compound & functional & remark & result \\
\hline
amorphous Si$_{0.68}$B$_{0.32}$ (2.397 g/cc) & r2SCAN+rVV10 & a learned potential made the glass & tensile modulus 134.271 GPa; ⟨CN⟩ 4.463; mean bond length 2.144 Å; formation energy per atom 0.317 eV atom⁻¹; hydrostatic stress (compression positive) -0.179 GPa \\
amorphous Si$_{0.5}$Ta$_{0.5}$O$_{2.25}$ & r2SCAN+rVV10 & a learned potential made the glass & mean Born charge of O -2.06 e; mean Born charge of Si 3.74 e; mean Born charge of Ta 5.52 e \\